Computed values

When Cu₂Ni₄Co (space group C2/m) is calculated with r2SCAN, the electronic density of states near the Fermi level (within about 0.4 eV) is 0.938 states/eV per atom, the spin polarisation near the Fermi level is -67.10 %, the maximum spin magnetic moment on a single atom is 2.033 Bohr magnetons and the mixing energy relative to Co₅Cu₂ and Ni₅Cu₂ in the C2/m structure is -3.020 meV/atom.
When a neutral nickel-on-iron antisite defect (site 1 of 2) in Ni₁₂PtFe₃ (space group Pmmm) (32-atom supercell) is calculated with PBEsol, the electronic density of states near the Fermi level (within about 0.4 eV) is 1.093 states/eV per atom, the spin polarisation near the Fermi level is -53.74 %, the total spin magnetic moment of the cell is 30.36 Bohr magnetons and the maximum spin magnetic moment on a single atom is 2.868 Bohr magnetons.
We ran optB88-vdW on Sc3N2 (space group P-3m1) and found that its electronic density of states near the Fermi level (within about 0.4 eV) is 0.376 states/eV per atom.
We ran HSE06 on W substituting for Nb in Ta5NbRh2 (space group P-4m2) (1 in 4) and found that its electronic density of states near the Fermi level (within about 0.4 eV) is 0.492 states/eV per atom.
When aluminum at the cobalt position (site 2 of 2) in alpha-dicobalt silicide (1 of 16 replaced) is calculated with HSE06 (remark: doubtful: the cells may differ in a second way, such as a distortion that only some of them made, so their differences needn't come from the stated change), the electronic density of states near the Fermi level (within about 0.4 eV) is 0.175 states/eV per atom, the spin polarisation near the Fermi level is 36.83 %, the total spin magnetic moment of the cell is 16.08 Bohr magnetons and the maximum spin magnetic moment on a single atom is 1.970 Bohr magnetons.
We ran r2SCAN+rVV10+SOC on Al₂Zr₈C₃N₃ (space group P3̄m1) and found that its electronic density of states near the Fermi level (within about 0.4 eV) is 0.266 states/eV per atom.
When chromium at the vanadium position in A15 V₃Ge (space group Pm3̄n) (1 of 24 replaced) is calculated with HSE06, the electronic density of states near the Fermi level (within about 0.4 eV) is 0.836 states/eV per atom.
When Sn₂InAg₇Au₂ (space group P3m1) is calculated with HSE06, the electronic density of states near the Fermi level (within about 0.4 eV) is 0.268 states/eV per atom.
We ran PBEsol on hafnium at the niobium position (16-fold site) in NbBe₃ (space group R3̄m) (1 of 12 replaced) (remark: doubtful: the average over energy may be far from the value at the Fermi level itself, and can even change the other way) and found that its electronic density of states near the Fermi level (within about 0.4 eV) is 0.355 states/eV per atom.
We ran vdW-DF on silver at the zinc position in GaZn₂La₃ (space group P4/mmm) (1 of 8 replaced) and found that its electronic density of states near the Fermi level (within about 0.4 eV) is 0.919 states/eV per atom.
We ran r2SCAN on TaZr₃N₂ (space group Cmcm) and found that its electronic density of states near the Fermi level (within about 0.4 eV) is 0.407 states/eV per atom.
We ran r2SCAN+rVV10 on neutral carbon at an interstitial site in Al₉CuMo₂ (space group P312) (36-atom supercell) and found that its electronic density of states near the Fermi level (within about 0.4 eV) is 0.324 states/eV per atom.
When IrZrBa (space group P4/nmm) is calculated with HSE06, the electronic density of states near the Fermi level (within about 0.4 eV) is 0.781 states/eV per atom.
We ran r2SCAN-L on Mo3VTeSSe6 (space group Pm) and found that its electronic density of states near the Fermi level (within about 0.4 eV) is 0.383 states/eV per atom.
We ran LDA on Mo₂CrWZr₂ (space group C2/m) and found that its electronic density of states near the Fermi level (within about 0.4 eV) is 0.681 states/eV per atom.
When Sn₇ScRh₄ (space group Amm2) (widely separated impurity pair) is calculated with PBEsol, the electronic density of states near the Fermi level (within about 0.4 eV) is 0.420 states/eV per atom and the E_int of the pair (< 0 for attraction) is 0.111 eV.
When a neutral indium-on-platinum antisite defect in InPtMg₂Sr (space group I4mm) (25-atom supercell) is calculated with vdW-DF2, the electronic density of states near the Fermi level (within about 0.4 eV) is 0.537 states/eV per atom.
We ran r2SCAN on tin at the indium position (site 1 of 5) in ordered In₂.₅Al₀.₅N₂As (space group P3m1) (1 of 15 replaced) and found that its electronic density of states near the Fermi level (within about 0.4 eV) is 0.138 states/eV per atom.
We ran HISS on CuSc₆TeSe (space group P6̄) and found that its electronic density of states near the Fermi level (within about 0.4 eV) is 0.641 states/eV per atom.
When a neutral Ni-on-Cu antisite in Ti2Ni3Cu3 (space group R32) (32-atom cell) is calculated with PBEsol, the electronic density of states near the Fermi level (within about 0.4 eV) is 0.508 states/eV per atom.
We ran HSE06 on ordered Hf₀.₂₅Zr₀.₅Ti₀.₂₅N (space group P3m1) and found that its electronic density of states near the Fermi level (within about 0.4 eV) is 0.214 states/eV per atom.
When the neutral lanthanum self-interstitial in IrLa₆P₂Se₃ (space group P1̄) (36-atom supercell) is calculated with HSE06, the electronic density of states near the Fermi level (within about 0.4 eV) is 0.407 states/eV per atom.
We ran PBEsol on a neutral Au-on-Ag antisite in Au5Ag2 (space group P-1) (28-atom cell) and found that its electronic density of states near the Fermi level (within about 0.4 eV) is 0.284 states/eV per atom.
We ran PBEsol+SOC on Co₄W₂Nb₅Ti (space group I4/mmm) and found that its electronic density of states near the Fermi level (within about 0.4 eV) is 1.081 states/eV per atom and its highest atom-resolved orbital moment mL in absolute value is 0.058 Bohr magnetons.
We ran HSE06 on carbon at the boron position in Pt₄BaB₄ (space group I4/m) (1 of 12 replaced) and found that its electronic density of states near the Fermi level (within about 0.4 eV) is 0.183 states/eV per atom.
When a neutral vacancy on the zinc sublattice in Ga₂ZnSr₂ (space group C2/m) (30-atom supercell) is calculated with r2SCAN, the electronic density of states near the Fermi level (within about 0.4 eV) is 0.584 states/eV per atom.
We ran PBEsol on Ni₂Pd₂Pt₄FeMn₁₁ (space group I4mm) (remark: doubtful) and found that its electronic density of states near the Fermi level (within about 0.4 eV) is 0.808 states/eV per atom, its spin polarisation near the Fermi level is -10.23 % and its maximum spin magnetic moment on a single atom is 3.810 Bohr magnetons.
When Sn substituting for Pt in PtIn2 (space group Fm-3m) (6.25% Sn) is calculated with SG4 (remark: doubtful), the electronic density of states near the Fermi level (within about 0.4 eV) is 0.350 states/eV per atom.
We ran optB88-vdW on arsenic at the sulfur position (site 6 of 8) in ordered TaW₀.₅Mo₀.₅S₄ (space group P3m1) (1 of 32 replaced) and found that its electronic density of states near the Fermi level (within about 0.4 eV) is 0.424 states/eV per atom.
When Ag2Zn2InGa (space group Pm) is calculated with r2SCAN, the electronic density of states near the Fermi level (within about 0.4 eV) is 0.306 states/eV per atom and the mixing energy relative to AgZnGa and AgZnIn in the P3m1 structure is 3.246 meV/atom.
We ran PBEsol on Pd substituting for W in D019 WIr3 (space group P63/mmc) (1 in 6) and found that its electronic density of states near the Fermi level (within about 0.4 eV) is 0.686 states/eV per atom.
We ran WC+SOC on MgPt₂La₂ (space group P4/mbm) and found that its electronic density of states near the Fermi level (within about 0.4 eV) is 0.726 states/eV per atom.